Calculated properties

Q: What does HSE06+D3(BJ) give for V substituting for Ti in Ti2PS2 (R-3m) (1 in 14)?
A: The electronic DOS in a window of about ±0.4 eV centered on the Fermi energy is 0.289 states/eV per atom, the spin polarisation of the electronic states near the Fermi level is -1.70 %, the total spin magnetic moment of the cell is 2.833 Bohr magnetons and the largest local magnetic moment (spin contribution) is 2.083 Bohr magnetons.

Q: What does BEEF-vdW give for orthorhombic InAu₂Sb (Pmma)?
A: The electronic DOS in a window of about ±0.4 eV centered on the Fermi energy is 0.424 states/eV per atom.

Task: estimate the HSE06 result for LaZnNiGe2 (I-4m2).
Answer: electronic DOS in a window of about ±0.4 eV centered on the Fermi energy 0.233 states/eV per atom

Q: What does GGA-PBEsol give for a neutral Si-on-Ni antisite (site 2 of 3) in La2Ni4AgSi3 (P-4m2) (30-atom cell)?
A: The electronic DOS in a window of about ±0.4 eV centered on the Fermi energy is 0.631 states/eV per atom.

Q: What does r²SCAN give for a neutral Mg interstitial in SrMgPt2Si2 (P-3m1) (54-atom cell)?
A: The electronic DOS in a window of about ±0.4 eV centered on the Fermi energy is 0.339 states/eV per atom.

Task: estimate the GGA-PBEsol result for a substitutional Pb impurity at the Li site in cubic MgLi₃ (Pm3̄m) (1/24 substitution).
Answer: electronic DOS in a window of about ±0.4 eV centered on the Fermi energy 0.437 states/eV per atom

Task: estimate the mBEEF result for rhombohedral Zr₄NbN₅ (R3̄m).
Answer: electronic DOS in a window of about ±0.4 eV centered on the Fermi energy 0.335 states/eV per atom

Q: What does GGA-PBEsol give for a substitutional Y impurity at the Ti site in tetragonal TiAu₂ (I4/mmm) (1/9 substitution)?
A: The electronic DOS in a window of about ±0.4 eV centered on the Fermi energy is 0.630 states/eV per atom, the spin polarisation of the electronic states near the Fermi level is 19.45 %, the total spin magnetic moment of the cell is 2.203 Bohr magnetons and the largest local magnetic moment (spin contribution) is 0.314 Bohr magnetons.

Task: estimate the LDA result for orthorhombic lanthanum titanium trioxide.
Answer: electronic DOS in a window of about ±0.4 eV centered on the Fermi energy 0.474 states/eV per atom

Task: estimate the vdW-DF3-opt2 result for Cd substituting for Ca in Ba2SrCa (F-43m) (1 in 8).
Answer: electronic DOS in a window of about ±0.4 eV centered on the Fermi energy 1.484 states/eV per atom

Q: What does SOGGA give for monoclinic Mn₂Fe₃Pt₃Ni₈ (Pm)?
A: The electronic DOS in a window of about ±0.4 eV centered on the Fermi energy is 0.991 states/eV per atom, the spin polarisation of the electronic states near the Fermi level is -20.38 % and the largest local magnetic moment (spin contribution) is 3.320 Bohr magnetons.

Task: estimate the r²SCAN result for a neutral vacancy on the Ag sublattice in tetragonal Sc₄Ir₃Ag (P4/mmm) (32 atoms per supercell) (remark: doubtful).
Answer: electronic DOS in a window of about ±0.4 eV centered on the Fermi energy 0.426 states/eV per atom

Q: What does vdW-DF3-opt2 give for cubic In₃S₄ (Fd3̄m)?
A: The electronic DOS in a window of about ±0.4 eV centered on the Fermi energy is 0.338 states/eV per atom.

Task: estimate the BEEF-vdW result for monoclinic Fe₅Pt₂Ni₅ (C2/m).
Answer: electronic DOS in a window of about ±0.4 eV centered on the Fermi energy 0.899 states/eV per atom, spin polarisation of the electronic states near the Fermi level -50.04 % and largest local magnetic moment (spin contribution) 2.757 Bohr magnetons

Task: estimate the r²SCAN result for a substitutional In impurity at the Bi site in cubic Ba₄ScBi₃O₁₂ (Im3̄m) (1/6 substitution) (remark: doubtful: the cells may differ in a second way, such as a distortion that only some of them made, so their differences needn't come from the stated change).
Answer: electronic DOS in a window of about ±0.4 eV centered on the Fermi energy 0.064 states/eV per atom

Q: What does MS1 give for trigonal Ru₂Cu₇Al₃ (P3m1)?
A: The electronic DOS in a window of about ±0.4 eV centered on the Fermi energy is 0.479 states/eV per atom.

Task: estimate the LDA result for Ir substituting for Co in TaCoAl5 (P4/mmm) (1 in 4).
Answer: electronic DOS in a window of about ±0.4 eV centered on the Fermi energy 0.483 states/eV per atom

Task: estimate the r²SCAN+rVV10 result for Mo substituting for Ta in Ta2GaC MAX phase (P63/mmc) (1 in 16).
Answer: electronic DOS in a window of about ±0.4 eV centered on the Fermi energy 0.341 states/eV per atom

Task: estimate the HSEsol result for a neutral Ag vacancy (site 4 of 5) in NiAg5Cu6Sn4 (Pm) (32-atom cell).
Answer: electronic DOS in a window of about ±0.4 eV centered on the Fermi energy 0.260 states/eV per atom

Task: estimate the vdW-DF result for a substitutional Ta impurity at the Y site (3-fold site) in orthorhombic Y₅Ir₂Ga (Fmmm) (1/20 substitution).
Answer: electronic DOS in a window of about ±0.4 eV centered on the Fermi energy 0.948 states/eV per atom

Task: estimate the r²SCAN result for cubic PdNi₄In (F4̄3m).
Answer: electronic DOS in a window of about ±0.4 eV centered on the Fermi energy 1.053 states/eV per atom

Q: What does GGA-PBEsol give for a substitutional Te impurity at the P site (site 3 of 4) in tetragonal Hf₄Ni₃P₈ (P4̄m2) (12.5% Te doping)?
A: The electronic DOS in a window of about ±0.4 eV centered on the Fermi energy is 0.403 states/eV per atom.

Q: What does r²SCAN give for monoclinic Ba₄In₄As₃P (Pm)?
A: The electronic DOS in a window of about ±0.4 eV centered on the Fermi energy is 0.178 states/eV per atom and the mixing energy relative to BaInP and BaInAs in the Pnma structure is 1.205 meV per atom.

Task: estimate the GGA-PBEsol result for Ni substituting for Ir in VMnIr2 (P4/mmm) (1 in 16) (remark: doubtful).
Answer: electronic DOS in a window of about ±0.4 eV centered on the Fermi energy 0.830 states/eV per atom, spin polarisation of the electronic states near the Fermi level -22.61 %, total spin magnetic moment of the cell 11.85 Bohr magnetons and largest local magnetic moment (spin contribution) 2.063 Bohr magnetons